Computed values

Task: estimate the RPBE//rev-vdW-DF2 result for cleavage of hydrogen from surface-bound C2H2, with CHC and H both staying adsorbed, on Al3Ta(110) terminated by aluminum.
Answer: activation barrier relative to the adsorbed reactant 1.29 eV and E_TS − E(gas-phase reactant) 0.13 eV

Q: What does r²SCAN with semicore states give for an O atom (bonded to 2 In and 1 Zn at 1.97 to 2.13 Å) in In-Ga-Zn oxide (amorphous, 2:1:2 metal atomic ratio) (sample 3, generated by quenching, no defect introduced) (remark: such values missed their lab check; a learned potential made the glass)?
A: The ¹⁷O quadrupole coupling C_Q (eQV_zz/h) is 4.00 MHz.

Task: estimate the TASK result for H interstitial near the interface of SiO2 and Si0.75Ge0.25(001) strained to Si (d = 5.4 Å from interface 1 into a-SiO2, bonding: 1 O (q = +1), 1 Si (q = -1)) (remark: one site in one model; a metastable level in HSE06; its depth differs with its charge; the same calculation in HSE06 missed its lab check).
Answer: E_t − E_v (0/-1), Si0.75Ge0.25 0.06 eV

Task: estimate the RPBE + Boltzmann transport with electron-phonon scattering result for rock-salt tin antimonide (remark: the same calculation in r2SCAN missed its lab check; without dispersion, so weakly bound layers or chains may lie too far apart; the phonons aren't converged).
Answer: ρ_ph(295 K) 14.3 μΩ·cm and electron mean free path at 295 K, ρλ/ρ_ph 6.49 nm

Task: estimate the HSE06-D3(BJ)//r²SCAN+rVV10 result for the reaction AsH3(g) → AsH2* + H* (dissociative adsorption) at facing atoms of two dimer rows (bare Si and bare Si) on clean Si(001)-(2×1) (cell cross-section 2.36 nm² parallel to the surface) (remark: r2SCAN+rVV10 missed its lab check on barriers; a state with two lone dangling bonds may have a lower, spin-polarized form).
Answer: surface reaction barrier from the adsorbed reactant, E_act 0.19 eV, transition-state energy relative to the separated reactants -1.01 eV and reverse activation energy 1.31 eV

Task: estimate the optB86b-vdW result for a bilayer of GaSe-type In2SSe (Se-In-In-S from the bottom) on InSe in AbbA CbbC stacking (site order bottom to top, uppercase = anion, coherently strained layers) (remark: not checked against measurements).
Answer: VBM relative to the vacuum level above -6.078 eV and CB edge position vs. top vacuum level -5.023 eV

Q: What does PBEsol ΔSCF on r²SCAN+rVV10 geometries give for a Si atom (in C3H9Si; bonded to 3 C, and to O of the surface) of reacted SiMe3Cl (split into C3H9Si (on O) and Cl (on Zr)) on hydroxylated monoclinic ZrO2(-111), with 4.5 bridging OH per nm² (coverage 0.75 per nm²) (remark: not checked against measurements; other products may be lower)?
A: The Si 2p3/2 core-level shift with respect to Si bound to 3 C and Cl in gaseous trimethylchlorosilane is -0.97 eV.

Task: estimate the r²SCAN with spin–orbit coupling result for B2OsY (Pnma) (r2SCAN-relaxed structure, b < a < c).
Answer: G/A (ballistic) across (001) 0.137 ×10¹⁵ S/m², G/A (ballistic) across (100) 0.152 ×10¹⁵ S/m², G/A (ballistic) across (010) 0.152 ×10¹⁵ S/m², G/A (ballistic) across (110) 0.156 ×10¹⁵ S/m², G/A (ballistic) across (101) 0.145 ×10¹⁵ S/m² and G/A (ballistic) across (011) 0.148 ×10¹⁵ S/m²

Q: What does harmonic transition-state theory on r²SCAN+rVV10//rev-vdW-DF2 give for CH3NH2* → CH3NH* + H* on the Sc/Si-terminated ScSi(010) surface (lattice constants c < a < b) (remark: the same calculation in rev-vdW-DF2 missed its lab check on barriers; the program warned about an electronic state)?
A: The log10 of the forward rate constant in s⁻¹ at 200 °C is 3.3, the log10 of the forward rate constant in s⁻¹ at 300 °C is 4.8 and the log10 of the forward rate constant in s⁻¹ at 400 °C is 5.9.

Task: estimate the r²SCAN+rVV10 result for Pca2₁ ZrO2 with 12.5% Nb on cation sites and 6.25% N on anion sites (fully relaxed, single Zr28Nb4O60N4 SQS).
Answer: V/N_cation 33.61 Å^3 and mean polar off-site displacement of the anion sublattice from fluorite 0.287 Å

Task: estimate the r²SCAN-D4//ωB97X-D3(BJ) result for the gas-phase reaction HCl + SiH(NH2)3 → H2 + SiCl(NH2)3 (second reactant: a molecular model of a hydride on nitride; surface modeled: silicon nitride) (remark: not checked against measurements).
Answer: ΔH_rxn at 298 K -110.7 kJ/mol

Task: estimate the RPBE result for W_Al at the Σ5 (310)[001] STGB in L1₂ Al3Sc (1 solute atom per 1.06 nm²) (remark: not checked against measurements).
Answer: Rice-Wang embrittlement energy per solute atom, signed negative for embrittlers and positive for cohesion enhancers, solute not redistributed after cleavage 1.03 eV